Computed values

Q: What does SOGGA11 give for Lu4P3Bi (Pm-3m)?
A: The volume per atom is 24.2 Å^3/atom.

Q: What does hybrid DFT (HSE06) give for Sc4CdCu2Zn (R-3m) (-0.75% biaxial strain in the (0001) plane)?
A: The volume per atom is 18.8 Å^3/atom.